Calculations on the reaction HfCp2Cl2* + Si* → HfCp2Cl* + SiCl* on Si-terminated HfSi(210) (axes b < c < a) with optB88-vdW//rev-vdW-DF2 (remark: this method puts whole depositions too far uphill) yield a reaction energy with each species adsorbed separately of 0.58 eV.

With RPBE//rev-vdW-DF2, we obtain for the reaction N2O* → N2* + O* on Mo(110) precovered with 2.3 (EtCp) per nm² (1.75 nm² cell) (remark: not checked against measurements; an adsorbed state may be short-lived; it may split as it lands) a reaction energy with each species adsorbed separately of -2.44 eV.

Calculations on the reaction SiH2I2* → SiHI2* + H* on Si-terminated IrSi(011) (axes b < a < c) precovered with 4.4 PF3 per nm² (A = 1.57 nm²) with rev-vdW-DF2 (remark: not checked against measurements; an adsorbed state may be short-lived) yield a reaction energy with each species adsorbed separately of 0.01 eV.

With rev-vdW-DF2, we obtain for the reaction Al(N(CH3)2)3* + Ni(tmeda)Cl2* → Al(N(CH3)2)3Cl* + Ni(tmeda)Cl* on Al-terminated NiAl(100) (tmeda: tetramethylethylenediamine) (remark: this method puts whole depositions too far uphill) a reaction energy with each species adsorbed separately of -0.12 eV.

With RPBE//rev-vdW-DF2, we obtain for the dissociation of adsorbed SiHCl into adsorbed SiH and Cl on the Co/Si-terminated CoSi2(110) surface (remark: not checked against measurements) a reaction energy with each species adsorbed separately of -0.32 eV.

Calculations on CH3CH2OH* → CH3CHOH* + H* on Ru(0001) precovered with 9.8 O/nm² (A = 1.02 nm²) with r²SCAN+rVV10//rev-vdW-DF2 (remark: not checked against measurements) yield a reaction energy with each species adsorbed separately of 0.75 eV.

With rev-vdW-DF2, we obtain for the splitting of surface-bound CH3OH into surface-bound CH2OH and H on the iridium (211) surface already carrying 1.6 cyclopentadienyl ligands per square nanometer (A = 1.82 nm²) (remark: not checked against measurements) a reaction energy with each species adsorbed separately of -0.74 eV.

With PBE0-D3(BJ) on r²SCAN+rVV10 geometries, we obtain for the reaction Hf-O + NH3 → Hf-NH2 + H-O of one molecule with one Hf-O bond in glassy La2Hf2O7 (at one typical bond) (remark: the same calculation in r2SCAN+rVV10 missed its lab check on reaction energies; a learned potential made the glass; the search is unsure in glasses with a metal; the attacked bond doesn't fully break) a reaction energy relative to the gas-phase molecule and the pristine glass (negative = exothermic) of 1.67 eV.

With PBE0-D3(BJ) on r²SCAN+rVV10 geometries, we obtain for the reaction Si-O + H2 → Si-H + H-O of one molecule with one Si-O bond in glassy La2Si2O7 (at one 1.59 Å bond of the attacked SiO4 unit, selected for low transition-state energy, the leaving O bound to 1 Si and 2 La at 94° and 114° from the bond) (remark: the same calculation in r2SCAN+rVV10 missed its lab check on reaction energies; a learned potential made the glass; other bonds change too; the search is unsure in glasses with a metal; the attacked bond doesn't fully break) a reaction energy relative to the gas-phase molecule and the pristine glass (negative = exothermic) of 0.77 eV.

With RPBE//rev-vdW-DF2, we obtain for the elementary step *CH2CHCH → *CHCHCH + *H on the Ni/Si-terminated (010) facet of NiSi in the cell setting with b < a < c (remark: not checked against measurements) a reaction energy with each species adsorbed separately of 0.14 eV.

Calculations on the etch step *Al + *NH2 + HCl(g) → *Al-Cl + NH3(g) (HCl turning NH2 into NH3; once the site has reacted with 1 HCl) on AlN(10-10), with one OH on each top Al and one H on each top N (0.93 nm² cell) with RPBE//r²SCAN+rVV10 (remark: not checked against measurements; includes the relief of any strain from the step before; other bonds change too; the surface is metastable, as it has a lower form) yield a reaction energy from separated reactants to separated products of 0.03 eV and an adsorbed product complex energy with respect to the isolated reactants of 0.18 eV.

With rev-vdW-DF2//r²SCAN+rVV10, we obtain for the etch step (*GeCl)(*Si)2SiCl + H(g) → Si-H-Si, with the radical bridging the two atoms whose bond has parted (H• breaking the Si-Si back bond) on Si0.5Ge0.5(100) (2×1) reconstruction with one Cl on each atom of the dimers (initial-state d(Si–Cl) = 2.05 Å, d(Si–Si) = 2.35, 2.36 Å, d(Si–Ge) = 2.47 Å, 1.22 nm² surface cell) (remark: not checked against measurements; one random arrangement of the alloy; the product isn't quite the equation's) a ΔE (separated reactants → product, best site) of -1.07 eV.

Calculations on the dissociation of adsorbed HCHO into adsorbed HCO and H on the Si/Ti-terminated Ti5Si3(0001) surface with optB88-vdW//rev-vdW-DF2 (remark: not checked against measurements; the program warned about an electronic state) yield a reaction energy with each species adsorbed separately of -1.11 eV.

Calculations on splitting of chemisorbed SiBrI3 into adsorbed SiBrI2 and an iodine adatom on Si-terminated Mo5Si3(110) with r²SCAN+rVV10//rev-vdW-DF2 (remark: not checked against measurements) yield a reaction energy with each species adsorbed separately of -0.48 eV.

Calculations on the step in which adsorbed CH3NC(CH3)NCH and adsorbed O react to give adsorbed CH3NC(CH3)NC and adsorbed OH on Co(0001) with rev-vdW-DF2 (remark: not checked against measurements) yield a reaction energy with each species adsorbed separately of 0.13 eV.

With rev-vdW-DF2, we obtain for the dissociation of adsorbed CHC(O)CHC(O)O into adsorbed CC(O)CHC(O)O and H on Pt(111) (remark: not checked against measurements) a reaction energy with each species adsorbed separately of 0.06 eV.

With optB88-vdW//rev-vdW-DF2, we obtain for the reaction Zr(CH3O)(MeCp)(CH3)* → Zr(MeCp)(CH3)* + CH3O* on Al-terminated D023-ZrAl3(110) (remark: this method puts whole depositions too far uphill) a reaction energy with each species adsorbed separately of -0.23 eV.

Calculations on the etch step (*Ge)2GeF2 + Br(g) → (*Ge)GeBrF2 + *Ge• (Br• breaking the Ge-Ge back bond; once the site has reacted with 1 F2) on Ge(111), with one F on each top Ge atom (1.25 nm² cell) with r²SCAN+rVV10 (remark: not checked against measurements; an adsorbed atom starts beneath the surface; its electronic state is in doubt; without the halogen atom's spin-orbit coupling) yield an energy of the product relative to the separated reactants of -1.59 eV.

With rev-vdW-DF2, we obtain for C2H2* → CHC* + H* on Al/Cu-terminated θ-CuAl2(101) (remark: not checked against measurements) a reaction energy with each species adsorbed separately of 0.69 eV.

Calculations on the ligand transfer F* + SiHCl(CH3)2 → Cl* + SiHF(CH3)2, which hands Cl to a top Ga atom (originally bonded to 3 N and 3 F) on GaN(0001) with three F for every four top Ga atoms (cell area 1.40 nm²) with RPBE//r²SCAN+rVV10 (remark: not checked against measurements; other bonds change too; the polar slab has an unscreened field) yield a reaction energy from the separated reactants to the separated products of -0.37 eV and a desorption energy (E_des) of the gas-phase product of 0.04 eV.

Calculations on the reaction O-H* + O-Zr(OH)3* → (O)2Zr(OH)2* + H2O (condensation; following O-H* + ZrCl4 → O-ZrCl3* + HCl and then O-ZrCl3* + H2O → O-ZrCl2(OH)* + HCl and then O-ZrCl2(OH)* + H2O → O-ZrCl(OH)2* + HCl and then O-ZrCl(OH)2* + H2O → O-Zr(OH)3* + HCl; the grafted Zr is bonded to one O and two OH of the surface) on α-Al2O3(0001) bearing 15.3 bridging OH per nm² (hydroxylated) (simulation cell of area 1.37 nm²) with HSE06-D3(BJ)//r²SCAN+rVV10 (remark: not checked against measurements) yield a reaction energy ΔE with the products at infinite separation of 1.32 eV, a ΔE_rxn to the separated products at the best site found of 1.00 eV, a reaction energy excluding product desorption of 0.33 eV and a desorption energy E_des of the gaseous product of 0.98 eV.

Calculations on the reaction O-W(NtBu)2(NMe2)* + O3 → O-W(NtBu)2(NMeCH2-OOOH)* (oxidant's insertion; following O-H* + W(NtBu)2(NMe2)2 → O-W(NtBu)2(NMe2)* + HNMe2; the grafted W is bonded to one O of the surface) on alpha-cristobalite SiO2 (101) surface, single silanol coverage 4.9 /nm² (surface supercell of 1.63 nm²) with rev-vdW-DF2//r²SCAN+rVV10 (remark: not checked against measurements) yield an E(product) − E(separated reactants) of -1.73 eV and a ΔE_rxn from the separated reactants to the product, at the most favourable site found of -2.30 eV.

With RPBE//rev-vdW-DF2, we obtain for the reaction SiH2I2* → SiH2I* + I* on Si-terminated PtSi(011) (axes b < a < c) precovered with 6.3 I per nm² (A = 1.58 nm²) (remark: not checked against measurements; the surface itself rearranges) a reaction energy with each species adsorbed separately of 2.29 eV.

Calculations on the reaction Zn-O + CH3OH → Zn-OCH3 + H-O of one molecule with one Zn-O bond in glassy InGaZnO4 (at a single typical bond 1.95 Å long, where the attacked zinc has 4 Zn–O bonds and the leaving oxygen has 2 O–Zn and 2 O–In bonds, the reacting one at 93°, 93° and 127° to the others) with r²SCAN+rVV10 (remark: this method missed its lab check on reaction energies; a learned potential made the glass; other bonds change too; the search is unsure in glasses with a metal; the molecule falls apart with no barrier; the attacked bond doesn't fully break; includes a lasting rearrangement of the glass) yield a reaction energy relative to the gas-phase molecule and the pristine glass (negative = exothermic) of 2.40 eV.